## zinc-blende SiGe (F-43m), Re replacing Si (Re(Si)), an ordered alloy, charge 0, spin 1/2, about D2d symmetry, nucleus: Si with 4 Ge at 2.40 Å, 7.85 Å from the atom with the most spin, mean of 4 alike
HSE results
remark: the isotropic part lacks core polarization
²⁹Si isotropic hyperfine coupling constant: 1.48 MHz
anisotropic ²⁹Si hyperfine constant b (A∥ = a + 2b): 0.18 MHz

## short-circuited capacitor of wurtzite Al0.67Sc0.33N (0001) between a Mo(110) bottom electrode and an Al(111) top electrode, 8 cation planes thick, ordered alloy with zigzag chains of the rarer cation, bcc Mo and fcc Al strained to fit the film, abrupt single-domain model
r2SCAN+rVV10 results
remark: not checked against measurements
lower principal strain of the bottom electrode to fit the film (positive if tensile): -4.3 %
higher principal strain of the bottom electrode to fit the film (positive if tensile): 3.6 %
lower principal strain of the top electrode to fit the film (positive if tensile): 0.0 %
higher principal strain of the top electrode to fit the film (positive if tensile): 0.5 %

## amorphous In-Zn oxide (In:Zn = 1:3), O atom (bonded to 1 In and 3 Zn; 3.24 Å from the defect) at an O vacancy with one H 3.0 Å away (charge -1; as H on metal; the missing O was bonded to 1 In and 3 Zn; the metals nearest to the vacant site are Zn at 1.4 Å, Zn at 1.5 Å, In at 2.1 Å, Zn at 2.5 Å and Zn at 3.2 Å)
r²SCAN results
remark: not checked against measurements; a learned potential made the glass; it may ionize in a larger cell; metals trap two of the electrons, and in HSE06 such forms are almost never as stable as charge +1; without the cell's charged background, about 0.2 eV higher per unit of positive charge; with the core hole its sign may differ
initial-state chemical shift of the O 1s binding energy from its mean in the defect-free film: 0.25 eV
defect-induced initial-state shift in the O 1s binding energy of the same atom: 0.13 eV

## amorphous Ga-Zn oxide (Ga:Zn = 1:5), O atom (bonded to 4 Zn at 1.96 to 2.06 Å), defect-free, quenched sample 7
r²SCAN results
remark: such values missed their lab check; a learned potential made the glass
¹⁷O C_Q: 3.57 MHz
EFG asymmetry parameter η: 0.48

## ML WSe2, one impact of a neutral 25 eV H atom, impacting along the normal, in-plane distances 0.51 Å from the uppermost Se and 1.48 Å from W 1.7 Å below the top, at 0 K
r2SCAN molecular dynamics results
remark: not checked against measurements; the pseudopotentials make the closest collision's repulsion too low; one trajectory, not a mean
kinetic energy retained by the reflected hydrogen: 23.28 eV
reflected H energy as a percentage of its incident energy: 93.1 %
final polar angle of the scattered H atom relative to the surface normal: 57 deg
total scattering angle of reflected H with respect to the incident beam direction: 123 deg

## freestanding (110)-oriented rutile TiO2 (P42/mnm) film 6 cation layers thick, 2x1 cell, bare film, Zr-doped at 1 Ti sites, cell area 38 Å², dopants in the central layers
r2SCAN+rVV10 results
remark: not checked against measurements
solution energy (taking up monoclinic ZrO2 and giving off rutile TiO2): 0.704 eV per Zr
size of the change in the vacuum-level discontinuity caused by doping: 0.21 eV

## amorphous SiO2 with 4.1 OH per nm², O atom (in C12H28HfO4; bonded to C and Hf; O-C 1.41 Å, O-Hf 1.93 Å; one of 2 alike) of reacted Hf(OiPr)4 (split into C9H21HfO3 (on O) and C3H7O (on Si)), coverage 0.34 per nm²
r2SCAN on r2SCAN+rVV10 geometries results
remark: one small patch, and a learned potential made the glass; the surface is metastable, as it has a lower form; other products may be lower
net Bader charge of the oxygen atom in the ground state: -1.22 e
Bader charge of O with the core hole (hole charge included): -0.70 e
change in adsorbate Bader electron population from the ground state to the core-hole state (overestimates electron transfer): 0.10
range (max − min) of O 1s shifts over like atoms in the initial-state approximation: 0.06 eV

## non-crystalline Ni48Al12O40, liquid-quenched, aligned initial moments, atoms fixed, σ = σ↑ + σ↓
PBEsol + Kubo-Greenwood results
remark: this method missed its lab check on glasses; spin mixing could raise it; the true value may be far higher, owing to localization; functionals differ widely on it; its elements have begun to separate, so it may depend on the cell's size; a learned potential made the glass
residual resistivity ρ0: 422 μΩ·cm

## hydroxylated α-Al2O3(0001) with a bridging OH density of 15.3 nm⁻², band of the Mo-O stretch of O bonded to Al and Mo (one mode per cell) at the reacting site before the step O-MoCl4* + H2O → O-MoCl3(OH)* + HCl (earlier: MoCl5 binds at O-H and loses Cl as HCl), computational cell 1.4 nm² in area
rev-vdW-DF2 results
remark: such values missed their lab check in r2SCAN+rVV10
harmonic frequency ω: 898 1/cm

## GaAs, Ga-As pair (Ga(As)–As(Ga)), charge -1, spin 1/2, about C3v symmetry, nucleus: Ga with 3 Ga at 2.39 Å and 1 As at 2.49 Å, part of the defect, 4.03 Å from the atom with the most spin
HSE results
remark: this charge is never the stable one; the isotropic part lacks core polarization
isotropic hf interaction constant a of ⁶⁹Ga: -20.4 MHz
dipolar hyperfine coupling T(⁶⁹Ga) (A∥ = A_iso + 2T): 9.38 MHz

## the reactant complex of the gas-phase ligand exchange InH2Cl + BH3 → InH3 + BH2Cl, singlet
PBE0-D3(BJ)//ωB97X-D3(BJ) results
remark: not checked against measurements
enthalpy at 298 K with respect to the infinitely separated reactants: -127.9 kJ mol⁻¹

## amorphous Ga-Zn-O with Ga:Zn = 5:1, Ga atom (bonded to 4 O; 3.80 Å from the defect) at an O vacancy holding one H (charge +1; as H on metal; the missing O was bonded to 3 Ga and 1 Zn; nearest metals Ga at 1.7 Å, Ga at 2.1 Å, Ga at 2.3 Å, Zn at 2.8 Å and Ga at 3.5 Å)
r²SCAN results
remark: such values missed their lab check; a learned potential made the glass
quadrupole interaction constant C_Q of the ⁷¹Ga nucleus: -18.6 MHz
EFG asymmetry parameter η: 0.53

## polar orthorhombic (Pca21) Hf0.5Zr0.5O2 with Sc on 12.5% of the cation sites and compensating vacancies on 3.12% of the O sites, film orientation (001), biaxial strain -2%, one Hf14Zr14Sc4O62 SQS, switching path: uniform, via tetragonal
r2SCAN+rVV10 results
remark: this method missed its lab check; the polar phase is strongly distorted; real films switch at far lower fields
theoretical intrinsic coercivity from the steepest slope of the polarization-reversal path, forward: 7.0 MV/cm
backward intrinsic coercive field (maximum-slope estimate from the switching path): 5.1 MV/cm

## Co_3 cluster on the clean AlN(10-10) surface, no reaction with the surface
GGA-PBEsol results
remark: the same calculation in r2SCAN+rVV10 missed its lab check
ΔE(upright or heaped − flat-lying): 1.64 eV

## amorphous In-Ga-O with In:Ga = 3:1, O atom (bonded to 4 In; 2.74 Å from the defect) at an O vacancy holding two H (charge 0; as two H on metals; the missing O was bonded to 3 In and 1 Ga; nearest metals In at 2.1 Å, Ga at 2.2 Å, In at 2.3 Å, In at 2.4 Å and In at 3.3 Å)
r²SCAN results
remark: not checked against measurements; a learned potential made the glass; with the core hole its sign may differ
initial-state chemical shift of the O 1s binding energy from its mean in the defect-free film: 0.11 eV
defect-induced initial-state shift in the O 1s binding energy of the same atom: -0.25 eV

## B on Si's site with added H near the interface of SiO2 on Si(001) (model 2), 2.8 Å into the Si from interface 1
HISS results
remark: one site in one model; shallow levels aren't counted
preferred charge state for a Fermi level at the Si valence-band edge: 0.00 e
stable charge state with the Fermi level at the conduction band minimum of Si: -1 e

## N-decorated bcc W Σ3(110) twist GB, one impurity atom per 0.85 nm²
r²SCAN results
remark: not checked against measurements
free surface segregation energy E_seg (bulk W interstitial reference, most stable site on either fracture surface, exothermic negative): -3.49 eV

## pristine NiSi(010) in the Pnma setting with b as the smallest lattice parameter, C atom (bonded to 3 H and C; one of 8 alike) of intact adsorbed Ti(OiPr)4, coverage 0.44 × 10¹⁴ cm⁻²
RPBE ΔSCF on r2SCAN+rVV10 geometries results
remark: not checked against measurements; the thin slab distorts; the surface is metastable, as it has a lower form; partly dissociated, with a bond stretched by over 18%
core-level C 1s binding-energy shift (relative to C bonded to 3 H and C in gaseous Ti(OiPr)4, after adding the adsorbate-free surface's work function): -0.23 eV

## aqueous cleavage of the B-O bond of BF2-OSi(OH)3 (a cluster model of borosilicate glass) by F⁻ with NH4⁺, associative reaction path, 1 M etchant as a preformed complex, 3 added explicit waters
r2SCAN-D4/SMD//B3LYP-D4 results
remark: this method missed its lab check
effective activation Gibbs energy at 25 °C (maximum rise above the lowest preceding minimum, reactants and off-path minima included): 99.1 kJ mol⁻¹
log10 k (Eyring, per bond, k in s⁻¹, 25 °C, 1 M preassociated etchant): -4.6

## bare Mo(110) slab, O atom (bonded to N, and to Mo of the surface) of intact adsorbed Co(CO)3(NO), coverage 0.89 × 10¹⁴ cm⁻²
RPBE ΔSCF on r2SCAN+rVV10 geometries results
remark: its lab check passed, but had no case like this
O 1s binding energy (referenced to the Fermi level, calibrated to one measured line): 530.61 eV

## Ru (P63/mmc), atomic S_ads on the (0001) face, close-packed A step with fourfold microfacet, stepped (01-19) without reconstruction (A and B steps alternate, average terrace width 10.5 Å), S* in an hcp hollow at the step, bonded to 2 Ru_edge and 1 Ru_terrace, 8.1 Å of step per S*
GGA-PBEsol results
remark: not checked against measurements; on a coarse k-mesh; may be a saddle
energy above the most favorable binding site at the step: 0.37 eV

## LiNbO3 (R3c), decohesion between adjacent (10-11) planes, LiNbO3-type, non-planar (corrugated) cut, the two halves interlocking by 0.60 Å, O-terminated on both sides
r²SCAN results
remark: not checked against measurements; this cut was chosen for its relaxed work, and a flat one may break fewer bonds
theoretical cohesive strength for rigid-block separation: 27.2 GPa
crack opening at the maximum of the traction–separation curve: 0.66 Å

## bare RuAl(110), ordered monolayer of the thiol C12H23F3S (R-SH → RS* + ½ H2, R = 12,12,12-trifluorododecyl), 3.99 molecules per nm², 1 per cell
rev-vdW-DF2 results
remark: not checked against measurements; r2SCAN+rVV10's magnetism here may be an artefact
grafting energy per molecule from the vapour onto the ungrafted surface (favourable when negative): -3.20 eV
ΔE_rxn per unit area (vs uncoated surface + gas, negative if exothermic): -12.8 eV/nm²
substrate work function before coating: 4.97 eV

## (Sc, V)-codoped t-HfO2 (P42/nmc) with dopants on 9.38% and 9.38% of cation sites, respectively, unstressed, disorder represented by a single Hf26Sc3V3O64 quasirandom cell
r2SCAN+rVV10 results
remark: the tetragonal cell is distorted, and is tetragonal only on average
average effective coordination number of O: 2.9
d_mean(O), bond length: 2.054 Å